* Ir [Fm-3m], randomly placed I atoms on Ir sites, 5.8 per 100 lattice sites: GGA-PBEsol minimum interatomic distance r_min for I-I pairs 3.09 angstrom, d_min(I–Ir) 2.60 angstrom, minimum interatomic distance r_min for Ir-Ir pairs 2.62 angstrom